DFT results

With MS1, we obtain for Y5S6 [C2/m] a calculated band gap of 0.00 eV. With TPSS, we obtain for neutral antisite tin on the lithium sublattice in LiSnAs [R-3m] (24-atom supercell, referenced to the pure elements) a ΔEf of 2.15 eV. With GGA-PBEsol, we obtain for a nitrogen-on-oxygen substitution (site 2 of 2) in LaAuOS [P21] (1 out of 8) an energy of substitution of 4.98 eV. Calculations on Co3Ga2SnGe [C2/c] with HSE06 hybrid DFT yield a magnetization M of 0.37 μB/atom. Calculations on the (1 1 0) face of VMn2Co [Fm-3m] (6.0 Å thick) with r2SCAN meta-GGA (remark: doubtful) yield a surface energy per unit area of 2.17 J/m2. Calculations on the (1 0 0) face of Ti3GaC [P4/mbm] (11.6 Å thick) with HSE06 hybrid DFT yield a calculated band gap of 0.00 eV. With r²SCAN+D3(BJ)-ATM, we obtain for the (11-20) surface of Sc6BiO12 [R-3] (9.4 Å film) a surface energy per unit area of 1.51 J/m2. Calculations on Pt6Zn2Pb3Sb [Pm] with SevenNet-l3i5 (machine-learned potential) (remark: doubtful: it relaxed to a cell whose proportions differ from the given one's by over 8%) yield a modulus of rigidity (Hill average) of 24.84 GPa, a VRH Young's modulus of 68.68 GPa, a maximum zone-centre vibrational frequency of the computational cell of 213.7 cm^-1, an enthalpy of mixing ΔH_mix from the Cmcm end members Pt3ZnSb2 and Pt3ZnPb2 of 2.186 meV per atom, a Poisson's ratio νH in the Hill approximation of 0.382 and a speed of sound (longitudinal, polycrystalline) of 3.078 km s⁻¹. Calculations on neutral antisite yttrium on the calcium sublattice in CaY2Al9 [R-3m] (supercell of 48 atoms) with r2SCAN meta-GGA yield a mean radial displacement of the defect's first coordination shell (positive outward) of -0.017 Å and a maximum host-atom displacement of 0.041 Å. Calculations on a (110) slab of YSi2 (yttrium disilicide) (≈8 Å thick, Y → Sc substitution at the outermost Y sites) with HSE06 hybrid DFT yield a N(E) within ~0.2 eV of EF of 0.351 states/eV per atom. With HSE06 hybrid DFT, we obtain for the (1 0 0) face of In2AlAs3 [C2] (18.9 Å thick) an E_vac − E_CBM of 3.98 eV. With r²SCAN+SOC, we obtain for neutral antisite tantalum on the hafnium sublattice (site 6 of 7) in Hf7TaC6N2 [Cm] (48-atom supercell, referenced to the pure elements) (remark: doubtful: it includes the strain energy of another functional's geometry) a ΔEf of 0.82 eV. With GAM, we obtain for a neutral Si vacancy (site 9 of 9) in SnSi3 [Pm] (24-atom cell) a N(E) within ~0.4 eV of EF of 0.169 states/eV per atom. Calculations on the (0 0 1) face of Li2Cu2TiS4 [I-42m] (11.2 Å thick) with r²SCAN+rVV10 yield a surface energy per unit area of 0.56 J/m2. Calculations on the (0001) face of Rh3In4 [R-3m] (21.7 Å thick) with GGA-PBEsol yield a surface energy per unit area of 1.12 J/m2. With r²SCAN+rVV10, we obtain for the (110) surface of GaAlNAs [P2221] (7.1 Å film) an E_vac − E_CBM of 4.13 eV. Calculations on HfTaGa [Ima2] with GGA-PBEsol yield a calculated band gap of 0.00 eV. With GGA-PBEsol, we obtain for a vanadium-on-tungsten substitution in Hf2Ta2WC5 [R-3m] (1 out of 4) an energy of substitution of -1.26 eV. Calculations on the (11-20) face of Hf4GePN2 [P-6m2] (6.6 Å thick) with HSE06 hybrid DFT yield a workfunction of 3.72 eV. With GGA-PBEsol, we obtain for the (1 1 0) face of AgCu2Al [P4mm] (8.7 Å thick) (remark: doubtful: the cells may differ in a second way, such as a distortion that only some of them made, so their differences needn't come from the stated change) a surface energy per unit area of 1.27 J/m2. With r2SCAN meta-GGA, we obtain for the (1 1 0) face of BeCN2 [I-42d] (8.1 Å thick) an E_vac − E_CBM of 1.85 eV. With r2SCAN meta-GGA, we obtain for ordered Al0.75Ga1.25NP [P1] an enthalpy of formation of -0.60 eV per atom. Calculations on a neutral Pd-on-Mg antisite in MgZrPdCu [F-43m] (32-atom cell, from the pure elements) with r2SCAN meta-GGA yield a ΔEf of 0.08 eV. Calculations on a tantalum-on-copper substitution (site 1 of 2) in famatinite Cu3SbS4 (1 out of 12) with PET-MAD-S 1.6 (machine-learned potential) yield an energy of substitution of -0.71 eV. With HSE06 hybrid DFT, we obtain for a hafnium-on-titanium substitution in TiBi4 [C2/c] (1 out of 6) a N(E) within ~0.4 eV of EF of 0.537 states/eV per atom. With r²SCAN+SOC, we obtain for TiVGe [P4/nmm] a N(E) within ~0.2 eV of EF of 0.542 states/eV per atom. Calculations on the neutral zinc vacancy (site 1 of 2) in ordered Hg0.6Zn0.4Se [Cm] (30-atom supercell, referenced to the pure elements) with TM (remark: doubtful: it includes the strain energy of another functional's geometry) yield a ΔEf of 2.44 eV. With MS-PBEl, we obtain for ZrRhCuIn [F-43m] (remark: doubtful: it includes the strain energy of another functional's geometry) an enthalpy of formation of -0.51 eV per atom. With r2SCAN meta-GGA, we obtain for a cesium-on-barium substitution (10-fold site) in Ba4Al5 [P63/mmc] (1 out of 16) an a of 6.075 Å, a c-axis length of 18.29 Å, an average distance from the dopant site to its 10 nearest neighbors of 3.924 Å and a ΔV_atom/V_atom of 1.050 %. Calculations on a phosphorus-on-sulfur substitution in CsLiFeS2 [Cmme] (1 out of 12) with GGA-PBEsol (remark: doubtful: the cells may be in different spin or electronic states, so their differences needn't come from the stated change) yield an energy of substitution of 1.63 eV. Calculations on S substituting for P in BaIr8P4 [P-1] (1 in 8) with r2SCAN meta-GGA yield an energy of substitution of 1.28 eV. With HSE06 hybrid DFT, we obtain for MgAg2SnTe4 [I-42m] an enthalpy of formation of -0.43 eV per atom.